DFT results

1. a-InGaZnO4 model prepared by cooling at 270 K/ps, H atom (neighbours Ga at 1.57 Å (which has 3 O); nearest O at 2.37 and 2.68 Å) at interstitial H (charge -1; as H on metal; nearest metals Ga at 1.6 Å, Ga at 2.3 Å, In at 2.5 Å, Ga at 3.0 Å and Ga at 3.2 Å): HSE06 on r2SCAN geometries (remark: such values missed their lab check, which had only other elements; a learned potential made the glass; usually not the lowest form at this charge) quadrupole coupling C_Q of ²H 0.074 MHz, field-gradient asymmetry η 0.17